{"formula": "rhodium bismuth sulfide Rh3Bi2S2", "sg": "R-3m", "xc": "r²SCAN", "bulk elastic modulus [GPa]": 105}
{"formula": "manganese gallium sulfide Mn2Ga2S5", "sg": "P-3m1", "xc": "r2SCAN+rVV10", "net magnetization [Bohr magnetons per atom]": 0.00}